First-principles data

- Cd₂ZnTe₃ (Imm2), uniaxial strain ε = +0.75% along [001]: PBEsol average volume per atom 32.0 A^3/atom
- zinc-blende CdTe, uniaxial strain ε = +3.6% along [001]: PBE+D3(BJ) E_strain 2.694 meV atom⁻¹, uniaxial stress σ (positive in tension) 0.751 GPa
- LaYPt4Ga4 (P4mm): PBEsol average volume per atom 18.5 A^3/atom
- bct Si (I4/mmm): PBEsol elastic Debye temperature θD 538.8 K [experimental value: Si (phase not stated): Debye temperature 645 K (low-temperature value)]
- FeNbO4 (Cmmm): r2SCAN magnetic moment 0.00 μB/atom
- HgZnO₂ (R3m): PET-OMat-S (machine-learned potential) average volume per atom 15.0 A^3/atom
- ScCu₂InO₄ (C2/m), -1% equibiaxial strain in (001): LDA largest In–ligand distance in the first coordination shell 2.181 Å, perpendicular strain ε⊥ along the (001) normal 1.187 %
- Hf₃Co₃Ge₂Si (P6̄), same cell size and shape as Ti₃Co₃Ge₂Si: PBEsol Fermi-level density of states 0.679 states/eV per atom
- ZrTi₄N₅ (C2/m), -3% strain along [010], no Poisson relaxation: r2SCAN density of electronic states g(E) within roughly 0.2 eV on either side of the Fermi level 0.376 states/eV per atom
- Lu₂TaNbO₈ (Immm), uniaxial strain ε = -1.2% along [001]: PBEsol orientationally averaged effective hole mass (harmonic average) 1.435 mₑ, E_strain 1.958 meV atom⁻¹, uniaxial stress σ (positive in tension) -3.889 GPa
- Al₂AsSb (R3m): LDA lowest optical phonon frequency at Γ (imaginary shown as negative) 57.46 cm-1
- WMoO₆, 2D slab: LDA calculated Eg^dir 1.790 eV